DFT (r2SCAN) run on CeSbTe, (001)-oriented slab, about 9 Å thick, with S for the outermost Te finished: DOS within ~0.2 eV of EF = 1.720 states/eV per atom, spin polarization ratio near the Fermi energy = 97.16 %, largest single-site spin moment (m_max) = 1.010 μ_B
DFT (r2SCAN) run on UCd2O5 [C2/c], neutral oxygen vacancy (site 3 of 3), 32-atom cell finished: calculated width of the largest electronic gap close to EF = 1.144 eV, calculated HOMO-LUMO gap = 1.144 eV
DFT (PBEsol) run on Bi3InTe6 [Cmc2_1] finished: calculated width of the largest electronic gap close to EF = 0.239 eV, calculated HOMO-LUMO gap = 0.239 eV
hybrid DFT (HSE06) run on gamma-Ti3O5, rhodium atom occupying a titanium lattice site (site 1 of 2), 1 in 12 (remark: doubtful: the cell isn't fully relaxed) finished: DOS within ~0.4 eV of EF = 0.170 states/eV per atom
DFT (PBEsol) run on Al2CS [I-42d] finished: calculated band-gap energy = 1.56 eV
DFT (r2SCAN) run on Ti5Au2Al [I4/mmm], neutral gold vacancy, 32-atom cell finished: average displacement of first-nearest-neighbor atoms away from the defect site = -0.039 angstrom, maximum host-atom displacement Δr_max = 0.072 angstrom
DFT (LDA) run on (0 1 0) PbCdOCl2 surface [P2_1/c], 12.1 Å film finished: VBM depth below vacuum = 7.30 eV
r2SCAN+rVV10 run on SnAt2 [P6_3mc], freestanding sheet, 3 layers finished: mean distance to the closest neighbouring atom = 3.263 angstrom, z_max − z_min of the atomic positions = 18.36 angstrom, average interlayer spacing = 7.230 angstrom
PET-MAD-S 1.6 (machine-learned potential) run on IrRhGe4 [I4_1/amd] finished: cell volume per atom = 17.1 Å³ per atom
DFT (PBEsol) run on CuMnFe4O8 [F-43m], neutral lithium at an interstitial site, 28-atom cell, from the pure elements (remark: doubtful) finished: defect formation energy = -0.12 eV
DFT (PBEsol) run on stannite Cu2CdGeSe4, phosphorus atom occupying a selenium lattice site, 1 in 16 finished: energy of substitution = 0.78 eV
hybrid DFT (HSE06) run on Fr2AgAuCl6 [I4/mmm] finished: a-axis lattice constant = 7.549 angstrom, c-axis lattice parameter = 11.55 angstrom, density = 4.863 g/cm³, mean distance to the closest neighbouring atom = 2.627 angstrom, shortest interatomic distance = 2.304 angstrom